{"formula": "In5P4As", "sg": "I-4m2", "case": "+0.75% (001) biaxial strain", "xc": "r2SCAN", "hole mass (harmonic mean over directions) [m_e]": 0.141, "energy relative to the unstrained cell [meV/atom]": 0.756, "mean in-plane stress, positive in tension [GPa]": 0.658}
{"formula": "Sn2GeSiO8", "sg": "Pm", "case": "+1.5% (001) biaxial strain", "xc": "PBE", "hole mass (harmonic mean over directions) [m_e]": 1.619, "energy relative to the unstrained cell [meV/atom]": 4.092, "mean in-plane stress, positive in tension [GPa]": 4.337}
{"formula": "ZnBa2S3", "sg": "Pnma", "case": "-1% (001) biaxial strain", "xc": "PBE", "hole mass (harmonic mean over directions) [m_e]": 0.714, "energy relative to the unstrained cell [meV/atom]": 1.459, "mean in-plane stress, positive in tension [GPa]": -0.796}
{"formula": "AlIn4P5", "sg": "R3m", "case": "+2% strain applied along the [0001] axis", "xc": "vdW-DF-cx", "hole mass (harmonic mean over directions) [m_e]": 0.181}
{"formula": "rock-salt CaS", "sg": "Fm-3m", "xc": "optB88-vdW", "hole mass (harmonic mean over directions) [m_e]": 0.502}
{"formula": "rutile TiO2", "sg": "P42/mnm", "case": "+3% (001) biaxial strain", "xc": "PBEsol", "hole mass (harmonic mean over directions) [m_e]": 1.722, "experimental value": "unstrained TiO2 (anatase, I41/amd): hole mass = 0.8 m_e (298 K)"}
{"formula": "barium monoferrite (BaFe2S4)", "sg": "I4/m", "xc": "r²SCAN+rVV10", "hole mass (harmonic mean over directions) [m_e]": 1.802, "largest spin moment on one atom [μB]": 3.243}
{"formula": "NbTa3O10", "sg": "Pm", "case": "+3.6% (001) biaxial strain", "xc": "LDA", "remark": "doubtful", "hole mass (harmonic mean over directions) [m_e]": 5.202}
{"formula": "CdZnSeTe", "sg": "Pmm2", "case": "+2% axial strain along [010] at fixed cross-section", "xc": "PBE+D4", "hole mass (harmonic mean over directions) [m_e]": 0.148, "energy relative to the unstrained cell [meV/atom]": 2.798, "uniaxial stress, positive in tension [GPa]": 1.530}
{"formula": "In3AlO6", "sg": "R3", "xc": "PBE", "remark": "doubtful", "hole mass (harmonic mean over directions) [m_e]": 2.640}
{"formula": "ferroelectric orthorhombic HfO2", "case": "+2.4% (010) biaxial strain", "xc": "LDA", "hole mass (harmonic mean over directions) [m_e]": 1.684}
{"formula": "Ga2BP3", "sg": "P3m1", "xc": "LDA", "hole mass (harmonic mean over directions) [m_e]": 0.238}